Simulation summary

amorphous In-Ga-Zn oxide (In:Ga:Zn = 1:2:1), O atom (bonded to 3 In and 1 Ga; 3.45 Å from the defect) at interstitial H (charge +1; as a hydroxyl; nearest metals Zn at 2.4 Å, Ga at 2.4 Å, In at 2.4 Å, Ga at 2.8 Å and In at 2.8 Å)
functional: DFT-r2SCAN
remark: not checked against measurements; a learned potential made the glass; without the cell's charged background, about 0.2 eV higher per unit of positive charge; with the core hole its sign may differ
ΔEB(O 1s, initial state) with respect to the pristine-film O average: 0.96 eV
initial-state O 1s core-level shift (CLS) from the same atom's binding energy in the pristine structure: 0.20 eV

Ba-doped SrTiO3 perovskite (4 Ba replacing Sr per 8 f.u.), one quasi-random cell, (001) film clamped to the lattice of SrMoO3, space group Cc, pseudocubic axes a ≤ b, single domain at 0 K and fixed strain
functional: DFT-PBEsol
remark: the same calculation in r2SCAN+rVV10 missed its lab check; for one orientation of the dopants; seems to include a switch that may be irreversible; the cell is polar, so this may be a frozen ferroelectric's response; r2SCAN+rVV10 missed a lab check of how strain shifts anatase's soft mode; omits the quantum motion that keeps real SrTiO3 non-polar
field-induced polarization perpendicular to the film at 1 MV/cm, for the softer field polarity: 34.18 μC cm⁻²
out-of-plane energy storage density at 1 MV/cm (softer polarity): 4.11 J/cm³

lone V atom on free-standing graphene with a N–O alternately co-doped double vacancy (4 rim atoms substituted), where it lands
functional: r2SCAN+rVV10
remark: this method missed its lab check
d⊥ from the sheet mid-plane: 0.58 Å

single Ni atom on free-standing monolayer 1H-MoSe2 with one Se of the top layer substituted by O
functional: r2SCAN+rVV10
remark: this method missed its lab check; the path crosses beside the opening
saddle-point energy for permeation relative to the free atom: -1.57 eV
energy relative to bulk Ni at the transition state for passing through: 3.27 eV
transition-state energy of through-layer migration, adatom on the pristine layer as reference: 1.27 eV

third transition state in the aqueous cleavage of the Si-N bond of Si(NH2)F2-NHSiH3 (a cluster model of silicon nitride) by F⁻, 3 further explicit waters, etchant at 1 mol/L, associative path; at this point: 2 H transfers
functional: ωB97M-V/SMD//B3LYP-D4
Si(central)–N(leaving) Wiberg index: 0.76
IAO atomic charge at the Si centre: 1.88 e
IAO-derived partial atomic charge on the N being displaced: -1.19 e

diamond cubic Si (space group Fd-3m), Te on Si's site, in its lowest form at each charge
functional: DFT-r2SCAN
elastic dipole P at charge +2, Fermi level at the valence band maximum, with Pij = P δij (positive for expansion of the host): 8.5 eV

amorphous sp²-BN, reaction B-N + HF → B-F + H-N of one molecule with one B-N bond, at one 1.48 Å bond picked for a low transition state, with the attacked B bonded to 3 N, and the leaving N to 3 B at angles of 102° and 143° to the bond
functional: r2SCAN on r2SCAN+rVV10 geometries
remark: the same calculation in r2SCAN+rVV10 missed its lab check on reaction energies; the glass is a bond-switching model; other bonds change too
overall reaction energy from the free gas molecule and guest-free glass to the product (negative if downhill): -2.66 eV

gaseous Ta(CH3O)5
functional: PBE0-D3(BJ)
dipole moment (magnitude): 0.88 D
HOMO energy: -7.65 eV
computed frontier orbital energy gap: 7.36 eV
zero-point energy: 549.5 kJ/mol
standard-state entropy at 298 K: 581 J/(mol K)